{"compound": "Ni4PtCo", "space_group": "Cmmm", "method": "PBEsol", "lattice constant a [Å]": 3.564, "lattice constant b [Å]": 10.63, "lattice constant c [Å]": 3.569, "density [g/cm³]": 12.00, "mean distance to the nearest neighbour [Å]": 2.483, "mean distance from Pt to its 12 nearest neighbours [Å]": 2.533}
{"compound": "K4HClBr2", "space_group": "P2/m", "system": "O_{Cl} center, 1 in 4", "method": "r²SCAN+D4", "net spin moment of the cell [μB]": 1}